DFT results

Cu1 Pt1 Ta2 (Pmm2) by DFT (r2SCAN) -> zz component of the Cu electric-field-gradient tensor in its principal axis system -0.86 ×10²¹ V/m², asymmetry parameter of the electric field gradient at Cu 0.47, unsigned quadrupole coupling constant (QCC) of Cu 4.55 MHz, position of the highest-frequency peak in the copper NQR spectrum 2.36 MHz
Au4 Ga1 (Cmmm) by DFT (r2SCAN) -> zz component of the Ga electric-field-gradient tensor in its principal axis system -4.44 ×10²¹ V/m², asymmetry parameter of the electric field gradient at Ga 0.67, unsigned quadrupole coupling constant (QCC) of Ga 18.3 MHz, position of the highest-frequency peak in the gallium NQR spectrum 9.84 MHz
Ge2 La2 Si1 (C2/m) by DFT (r2SCAN) -> zz component of the Si electric-field-gradient tensor in its principal axis system -3.54 ×10²¹ V/m², asymmetry parameter of the electric field gradient at Si 0.89
Cu2 Pd1 Ti1 (Pmmn) by DFT (r2SCAN) -> zz component of the Ti electric-field-gradient tensor in its principal axis system -1.90 ×10²¹ V/m², asymmetry parameter of the electric field gradient at Ti 0.05, unsigned quadrupole coupling constant (QCC) of Ti 11.3 MHz, position of the highest-frequency peak in the titanium NQR spectrum 2.43 MHz, zz component of the Pd electric-field-gradient tensor in its principal axis system 9.72 ×10²¹ V/m², asymmetry parameter of the electric field gradient at Pd 0.80
NaErWMoO8 (I-4) by DFT (r2SCAN) -> zz component of the Na electric-field-gradient tensor in its principal axis system -0.31 ×10²¹ V/m², asymmetry parameter of the electric field gradient at Na 0.00, unsigned quadrupole coupling constant (QCC) of Na 0.768 MHz, position of the highest-frequency peak in the sodium NQR spectrum 0.384 MHz, zz component of the W electric-field-gradient tensor in its principal axis system 5.20 ×10²¹ V/m², asymmetry parameter of the electric field gradient at W 0.00
Ni1 P1 Zr1 (P6$_{3}$/mmc) by DFT (r2SCAN) -> zz component of the Zr electric-field-gradient tensor in its principal axis system 0.85 ×10²¹ V/m², asymmetry parameter of the electric field gradient at Zr 0.00, unsigned quadrupole coupling constant (QCC) of Zr 3.62 MHz, position of the highest-frequency peak in the zirconium NQR spectrum 1.09 MHz, zz component of the Ni electric-field-gradient tensor in its principal axis system -0.14 ×10²¹ V/m², asymmetry parameter of the electric field gradient at Ni 0.00
Ag1 La6 Pd5 (Immm) by DFT (r2SCAN) -> zz component of the Ag electric-field-gradient tensor in its principal axis system -2.60 ×10²¹ V/m², asymmetry parameter of the electric field gradient at Ag 0.19
Fe1 S4 Ta2 (P$\bar{3}$m1) by r²SCAN+rVV10 -> zz component of the Ta electric-field-gradient tensor in its principal axis system -4.01 ×10²¹ V/m², asymmetry parameter of the electric field gradient at Ta 0.00, unsigned quadrupole coupling constant (QCC) of Ta 307 MHz, position of the highest-frequency peak in the tantalum NQR spectrum 65.8 MHz
C1 Ca2 Co2 Ge2 (C2/m) by DFT (r2SCAN) -> zz component of the C electric-field-gradient tensor in its principal axis system -3.80 ×10²¹ V/m², asymmetry parameter of the electric field gradient at C 0.30
At1 Cs1 F2 Tl2 (P2$_{1}$/m) by r²SCAN+rVV10 -> zz component of the Cs electric-field-gradient tensor in its principal axis system 8.46 ×10²¹ V/m², asymmetry parameter of the electric field gradient at Cs 0.78, unsigned quadrupole coupling constant (QCC) of Cs 0.701 MHz, position of the highest-frequency peak in the cesium NQR spectrum 0.141 MHz, zz component of the At electric-field-gradient tensor in its principal axis system 20.8 ×10²¹ V/m², asymmetry parameter of the electric field gradient at At 0.49
Sc3AsS2 (P-3m1) by DFT (r2SCAN) -> zz component of the As electric-field-gradient tensor in its principal axis system 0.69 ×10²¹ V/m², asymmetry parameter of the electric field gradient at As 0.00, unsigned quadrupole coupling constant (QCC) of As 5.22 MHz, position of the highest-frequency peak in the arsenic NQR spectrum 2.61 MHz, zz component of the S electric-field-gradient tensor in its principal axis system -0.67 ×10²¹ V/m², asymmetry parameter of the electric field gradient at S 0.00
ordered SnSe$_{0.5}$S$_{0.5}$ (P2$_{1}$/m) by r²SCAN+rVV10 -> zz component of the Se electric-field-gradient tensor in its principal axis system -7.67 ×10²¹ V/m², asymmetry parameter of the electric field gradient at Se 0.34, zz component of the S electric-field-gradient tensor in its principal axis system -4.21 ×10²¹ V/m², asymmetry parameter of the electric field gradient at S 0.26, unsigned quadrupole coupling constant (QCC) of S 7.06 MHz, position of the highest-frequency peak in the sulfur NQR spectrum 3.57 MHz
Al2 Co2 La5 (Pbam) by DFT (r2SCAN) -> zz component of the Co electric-field-gradient tensor in its principal axis system 11.9 ×10²¹ V/m², asymmetry parameter of the electric field gradient at Co 0.60, unsigned quadrupole coupling constant (QCC) of Co 121 MHz, position of the highest-frequency peak in the cobalt NQR spectrum 24.9 MHz, zz component of the Al electric-field-gradient tensor in its principal axis system 1.43 ×10²¹ V/m², asymmetry parameter of the electric field gradient at Al 0.96
Mn1 Ni1 Sb4 (P2/m) by DFT (r2SCAN) -> zz component of the Mn electric-field-gradient tensor in its principal axis system 1.83 ×10²¹ V/m², asymmetry parameter of the electric field gradient at Mn 0.93, unsigned quadrupole coupling constant (QCC) of Mn 14.6 MHz, position of the highest-frequency peak in the manganese NQR spectrum 3.91 MHz, zz component of the Ni electric-field-gradient tensor in its principal axis system 0.45 ×10²¹ V/m², asymmetry parameter of the electric field gradient at Ni 0.68
Cl8 Ga3 Rb1 (C2/m) by r²SCAN+rVV10 -> zz component of the Rb electric-field-gradient tensor in its principal axis system -4.46 ×10²¹ V/m², asymmetry parameter of the electric field gradient at Rb 0.70, unsigned quadrupole coupling constant (QCC) of Rb 14.4 MHz, position of the highest-frequency peak in the rubidium NQR spectrum 7.76 MHz
Cl1 Cu2 Hg1 I3 (Cm) by r²SCAN+rVV10 -> zz component of the Cu electric-field-gradient tensor in its principal axis system -2.13 ×10²¹ V/m², asymmetry parameter of the electric field gradient at Cu 0.35, unsigned quadrupole coupling constant (QCC) of Cu 11.3 MHz, position of the highest-frequency peak in the copper NQR spectrum 5.77 MHz, zz component of the Cl electric-field-gradient tensor in its principal axis system -8.60 ×10²¹ V/m², asymmetry parameter of the electric field gradient at Cl 0.12
Hf4 In5 Mn2 (P2/m) by DFT (r2SCAN) -> zz component of the Mn electric-field-gradient tensor in its principal axis system -5.69 ×10²¹ V/m², asymmetry parameter of the electric field gradient at Mn 0.30, unsigned quadrupole coupling constant (QCC) of Mn 45.4 MHz, position of the highest-frequency peak in the manganese NQR spectrum 13.4 MHz
Ag2 Au3 Pt2 (C2/m) by DFT (r2SCAN) -> zz component of the Ag electric-field-gradient tensor in its principal axis system 2.15 ×10²¹ V/m², asymmetry parameter of the electric field gradient at Ag 0.36
In2HfI4Br2 (C2/m) by r²SCAN+rVV10 -> zz component of the Br electric-field-gradient tensor in its principal axis system 10.1 ×10²¹ V/m², asymmetry parameter of the electric field gradient at Br 0.08, unsigned quadrupole coupling constant (QCC) of Br 75.2 MHz, position of the highest-frequency peak in the bromine NQR spectrum 37.7 MHz
In1 Na1 O3 Rb2 (Cmme) by DFT (r2SCAN) -> zz component of the Na electric-field-gradient tensor in its principal axis system -1.32 ×10²¹ V/m², asymmetry parameter of the electric field gradient at Na 0.27, unsigned quadrupole coupling constant (QCC) of Na 3.33 MHz, position of the highest-frequency peak in the sodium NQR spectrum 1.69 MHz, zz component of the In electric-field-gradient tensor in its principal axis system -11.5 ×10²¹ V/m², asymmetry parameter of the electric field gradient at In 0.43
B2 Co1 Ir1 Sc1 (I$\bar{4}$m2) by DFT (r2SCAN) -> zz component of the Sc electric-field-gradient tensor in its principal axis system -5.38 ×10²¹ V/m², asymmetry parameter of the electric field gradient at Sc 0.00, unsigned quadrupole coupling constant (QCC) of Sc 28.6 MHz, position of the highest-frequency peak in the scandium NQR spectrum 6.14 MHz, zz component of the Co electric-field-gradient tensor in its principal axis system 2.53 ×10²¹ V/m², asymmetry parameter of the electric field gradient at Co 0.00
tellurium(IV) oxide (C2) by DFT (r2SCAN) -> zz component of the Te electric-field-gradient tensor in its principal axis system -50.4 ×10²¹ V/m², asymmetry parameter of the electric field gradient at Te 0.26
Ag6 Cl1 I5 (P3m1) by r²SCAN+rVV10 -> zz component of the Cl electric-field-gradient tensor in its principal axis system 0.93 ×10²¹ V/m², asymmetry parameter of the electric field gradient at Cl 0.00, unsigned quadrupole coupling constant (QCC) of Cl 1.84 MHz, position of the highest-frequency peak in the chlorine NQR spectrum 0.922 MHz
Sr2ZnBiSb (Cmc21) by r²SCAN+rVV10 -> zz component of the Zn electric-field-gradient tensor in its principal axis system 1.59 ×10²¹ V/m², asymmetry parameter of the electric field gradient at Zn 0.77, unsigned quadrupole coupling constant (QCC) of Zn 4.69 MHz, position of the highest-frequency peak in the zinc NQR spectrum 1.29 MHz, zz component of the Bi electric-field-gradient tensor in its principal axis system -38.9 ×10²¹ V/m², asymmetry parameter of the electric field gradient at Bi 0.57
Au1 Ge13 P1 Si17 (P1) by DFT (r2SCAN) -> zz component of the P electric-field-gradient tensor in its principal axis system -5.45 ×10²¹ V/m², asymmetry parameter of the electric field gradient at P 0.24
At1 Cl2 Gd1 (C2/m) by r²SCAN+rVV10 -> zz component of the Gd electric-field-gradient tensor in its principal axis system -4.81 ×10²¹ V/m², asymmetry parameter of the electric field gradient at Gd 0.04, unsigned quadrupole coupling constant (QCC) of Gd 148 MHz, position of the highest-frequency peak in the gadolinium NQR spectrum 73.8 MHz, zz component of the At electric-field-gradient tensor in its principal axis system -28.9 ×10²¹ V/m², asymmetry parameter of the electric field gradient at At 0.24
MnCrO4 (P21/c) by r²SCAN+U -> zz component of the Mn electric-field-gradient tensor in its principal axis system 2.51 ×10²¹ V/m², asymmetry parameter of the electric field gradient at Mn 0.72, unsigned quadrupole coupling constant (QCC) of Mn 20.0 MHz, position of the highest-frequency peak in the manganese NQR spectrum 5.55 MHz, zz component of the Cr electric-field-gradient tensor in its principal axis system -1.62 ×10²¹ V/m², asymmetry parameter of the electric field gradient at Cr 0.53
Ga6 Mn6 Sc1 (Imm2) by DFT (r2SCAN) -> zz component of the Sc electric-field-gradient tensor in its principal axis system 1.30 ×10²¹ V/m², asymmetry parameter of the electric field gradient at Sc 0.43, unsigned quadrupole coupling constant (QCC) of Sc 6.94 MHz, position of the highest-frequency peak in the scandium NQR spectrum 1.46 MHz
As1 Cu1 Ni1 S2 (Cmc2$_{1}$) by DFT (r2SCAN) -> zz component of the Cu electric-field-gradient tensor in its principal axis system -2.50 ×10²¹ V/m², asymmetry parameter of the electric field gradient at Cu 0.90, unsigned quadrupole coupling constant (QCC) of Cu 13.3 MHz, position of the highest-frequency peak in the copper NQR spectrum 7.51 MHz, zz component of the Ni electric-field-gradient tensor in its principal axis system -0.98 ×10²¹ V/m², asymmetry parameter of the electric field gradient at Ni 0.68
Ag1 La2 Zn5 (Cmcm) by DFT (r2SCAN) -> zz component of the Ag electric-field-gradient tensor in its principal axis system 13.9 ×10²¹ V/m², asymmetry parameter of the electric field gradient at Ag 0.43
Cl6 Cr1 Mg1 Sn1 (Cc) by r²SCAN+U+rVV10 -> zz component of the Mg electric-field-gradient tensor in its principal axis system 0.60 ×10²¹ V/m², asymmetry parameter of the electric field gradient at Mg 0.19, unsigned quadrupole coupling constant (QCC) of Mg 2.91 MHz, position of the highest-frequency peak in the magnesium NQR spectrum 0.866 MHz, zz component of the Cr electric-field-gradient tensor in its principal axis system -7.15 ×10²¹ V/m², asymmetry parameter of the electric field gradient at Cr 0.19
C8H14F3PS (P-1) by r²SCAN+rVV10 -> zz component of the P electric-field-gradient tensor in its principal axis system 4.78 ×10²¹ V/m², asymmetry parameter of the electric field gradient at P 0.26, zz component of the S electric-field-gradient tensor in its principal axis system 19.7 ×10²¹ V/m², asymmetry parameter of the electric field gradient at S 0.07, unsigned quadrupole coupling constant (QCC) of S 33.1 MHz, position of the highest-frequency peak in the sulfur NQR spectrum 16.5 MHz